First-principles data

compound  symmetry  case  functional  remark  result
η-AuSn$_{4}$  Ccce  -1.6% equibiaxial strain in (010)  DFT-PBEsol  doubtful  energy relative to the unstrained cell 2.840 meV/atom
Mg$_{4}$ZnS$_{3}$Se$_{2}$  R3m  +1% (0001) biaxial strain, out-of-plane dimension fixed  LDA+U  -  energy relative to the unstrained cell 1.872 meV/atom; mean in-plane stress, positive in tension 1.364 GPa
InGaAlN$_{3}$  Cm  -0.8% equibiaxial strain in (010)  DFT-PBEsol  -  energy relative to the unstrained cell 2.016 meV/atom; mean in-plane stress, positive in tension -2.969 GPa
Al$_{2}$Tl$_{2}$SSe$_{3}$  P3m1  -2% equibiaxial strain in (0001)  DFT-PBEsol  -  energy relative to the unstrained cell 6.686 meV/atom; mean in-plane stress, positive in tension -2.499 GPa
IrIn$_{6}$  P4/mmm  -3% (001) biaxial strain, out-of-plane dimension fixed  PET-OMAD-S (machine-learned potential)  -  energy relative to the unstrained cell 21.55 meV/atom; mean in-plane stress, positive in tension -5.156 GPa
periclase (MgO)  -  ε_[111] = +1.5%, uniaxial  optPBE-vdW  -  energy relative to the unstrained cell 2.099 meV/atom; uniaxial stress, positive in tension 4.993 GPa
Ca$_{3}$SeC$_{3}$  P-6m2  uniaxial ε_[0001] = -2.25%, ε$_{⊥}$ = 0  DFT-r2SCAN  -  energy relative to the unstrained cell 4.154 meV/atom; uniaxial stress, positive in tension -3.148 GPa
α-GeTe  -  [0001], [1-100] shear strain component = +1.5%  optB88-vdW  -  energy relative to the unstrained cell 0.471 meV/atom; shear stress 0.333 GPa